Simulation summary

Within DFT-PBEsol, orthorhombic CdMgHF3 (Cmcm) (+1.5% biaxial strain parallel to (001)) (remark: doubtful) is found to have a harmonic mean of the directional hole effective masses of 2.279 m_0.
Within DFT (r2SCAN), HfSnS3O (Cm) (+3.6% uniaxial strain along [010], other dimensions held) is found to have a harmonic mean of the directional hole effective masses of 1.217 m_0, an energy difference ΔE with respect to the unstrained lattice of 12.11 meV/atom and a uniaxial stress (tension positive) of 5.052 GPa.
rhombohedral Al8P7As (R3m) (+0.75% biaxial strain parallel to (0001)) was studied in DFT-PBE, where its harmonic mean of the directional hole effective masses equals 0.411 m_0, its energy difference ΔE with respect to the unstrained lattice equals 1.273 meV/atom and its mean in-plane normal stress in the tension-positive convention equals 1.322 GPa.
Within DFT (r2SCAN), monoclinic ZnCd3Se2Te2 (Cm) (under uniaxial strain of -3% in the [001] direction) is found to have a harmonic mean of the directional hole effective masses of 0.232 m_0, an energy difference ΔE with respect to the unstrained lattice of 4.097 meV/atom and a uniaxial stress (tension positive) of -1.335 GPa.
Within PBE+rVV10L, hexagonal Mn2AsCl (P-6m2) is found to have a harmonic mean of the directional hole effective masses of 0.835 m_0 and a largest single-site spin moment (m_max) of 3.911 μB.
orthorhombic GaInPAs (I2_12_12_1) (under uniaxial strain of -1.5% in the [010] direction) was studied in DFT-PBE (remark: doubtful: the gap is so narrow that the bands may be inverted), where its harmonic mean of the directional hole effective masses equals 0.048 m_0.
magnesium scandium selenide spinel was studied in DFT-PBEsol, where its harmonic mean of the directional hole effective masses equals 0.404 m_0.
HgSWO6 (P-421m) was studied in DFT-PBE, where its harmonic mean of the directional hole effective masses equals 3.235 m_0.
ScAlN2 (P3m1) was studied in DFT (r2SCAN) (remark: doubtful), where its harmonic mean of the directional hole effective masses equals 4.308 m_0.
trigonal Zn3CdMg2O6 (P3m1) (+2.4% (11-20) biaxial strain, out-of-plane dimension fixed) was studied in DFT-PBEsol, where its harmonic mean of the directional hole effective masses equals 1.105 m_0 and its mean in-plane normal stress in the tension-positive convention equals 8.387 GPa.
Within PBE+D3, hexagonal AlBN2 (P-6m2) (at p = 1 GPa) (remark: doubtful) is found to have a harmonic mean of the directional hole effective masses of 1.888 m_0.
t-zirconium dioxide (-1.5% biaxial strain parallel to (100)) was studied in DFT (LDA) (remark: doubtful), where its harmonic mean of the directional hole effective masses equals 1.446 m_0.
trigonal SnZrS3Se (P3m1) (under uniaxial strain of -1.5% in the [1-100] direction) was studied in PBE+D3(BJ) (remark: doubtful: the gap is so narrow that the bands may be inverted), where its harmonic mean of the directional hole effective masses equals 0.292 m_0.
Within WC, monoclinic SnGe3Si2N8 (Pm) (remark: doubtful) is found to have a harmonic mean of the directional hole effective masses of 1.739 m_0.
Within DFT-PBEsol, monoclinic SiGe5N8 (Pm) (-3% (010) biaxial strain, out-of-plane dimension fixed) (remark: doubtful) is found to have a harmonic mean of the directional hole effective masses of 1.706 m_0 and an energy difference ΔE with respect to the unstrained lattice of 33.82 meV/atom.
Within mBJ, tetragonal TiSn2Ba3O9 (P4/mmm) is found to have a harmonic mean of the directional hole effective masses of 2.071 m_0.
rhombohedral HZO (R-3m) (at p = 4.5 GPa) was studied in DFT (r2SCAN), where its harmonic mean of the directional hole effective masses equals 0.707 m_0.
Within rev-vdW-DF2, cubic antimony(III) oxide (Fd-3m) (+1% (001) biaxial strain, out-of-plane dimension fixed) (remark: doubtful) is found to have a harmonic mean of the directional hole effective masses of 2.190 m_0.
Within DFT (r2SCAN), monoclinic ZrHfSrBaO6 (P2/m) (at p = 8 GPa) is found to have a harmonic mean of the directional hole effective masses of 1.241 m_0.
monoclinic Mo2W2SSe7 (Pm) (+1.5% biaxial strain parallel to (001)) was studied in r2SCAN+D3(BJ), where its harmonic mean of the directional hole effective masses equals 0.783 m_0, its energy difference ΔE with respect to the unstrained lattice equals 6.439 meV/atom and its mean in-plane normal stress in the tension-positive convention equals 3.439 GPa.
Within DFT (LDA), tetragonal ZnMg4O5 (I4/m) (remark: doubtful) is found to have a harmonic mean of the directional hole effective masses of 2.373 m_0.
Within DFT-PBE, BaSrTi2O6 (Pm) (+1.5% uniaxial strain along [010]) (remark: doubtful: the cells may differ in a second way, such as a distortion that only some of them made, so their differences needn't come from the stated change) is found to have a harmonic mean of the directional hole effective masses of 1.157 m_0.
trigonal GaIn3Se2S2 (P3m1) was studied in r2SCAN+D3(BJ), where its harmonic mean of the directional hole effective masses equals 0.304 m_0.
Within DFT-PBEsol, cubic Ga3AlP4 (P-43m) (in the AlIn3P4 lattice) is found to have a harmonic mean of the directional hole effective masses of 0.139 m_0.